Simulation summary

The Mg$_{Al}$–N$_{O}$ center in alpha-aluminium oxide in R-3c (q = +3, S = 1/2, approximately C1 symmetry) was studied in hybrid DFT (HSE06), where its total spin population on the Al atoms equals 0.03 electrons, its total spin population on the Mg atoms equals 0.01 electrons, its total spin population on the N atoms equals 0.65 electrons and its total spin population on the O atoms equals 0.31 electrons.

Be on Al's site next to Ge on Al's site in wurtzite AlN in P63mc (charge -1, spin 1/2, about Cs symmetry) was studied in hybrid DFT (HSE06) (remark: this charge is never the stable one), where its total spin population on the Al atoms equals 0.18 electrons, its total spin population on the Be atoms equals 0.01 electrons, its total spin population on the Ge atoms equals 0.27 electrons and its total spin population on the N atoms equals 0.54 electrons.

The Al$_{Zr}$–W$_{Hf}$ center in ordered Hf$_{0.5}$Zr$_{0.5}$O$_{2}$ in Pc (polar orthorhombic polymorph, (001) planes occupied alternately by hafnium and zirconium, defect with net charge +2, electron spin 1/2 and symmetry close to C1) was studied in DD-PBE0 on HSE06 geometries, where its total spin population on the Al atoms equals -0.01 electrons, its total spin population on the Hf atoms equals -0.01 electrons, its total spin population on the O atoms equals 1.02 electrons, its total spin population on the W atoms equals 0.00 electrons and its total spin population on the Zr atoms equals -0.01 electrons.

The Al$_{Ti}$–H$_{i}$ center in rutile titania in P4$_{2}$/mnm (q = -1, S = 1/2, approximately C1 symmetry) was studied in PBEsol on HSE06 geometries, where its total spin population on the Al atoms equals 0.00 electrons, its total spin population on the H atoms equals 0.00 electrons, its total spin population on the O atoms equals 0.03 electrons and its total spin population on the Ti atoms equals 0.97 electrons.